| compound | system | theory | remark | zero-point energy [eV] |
|---|---|---|---|---|
| gaseous Co(CF3)(CO)3 | name: tricarbonyl(trifluoromethyl)cobalt | ωB97X-D3(BJ) | a ground state's spin is unsure | 1.057 |
| gaseous Y(NMe2)2(OH) | name: bis(dimethylamido)(hydroxo)yttrium | ωB97X-D3(BJ) | - | 4.750 |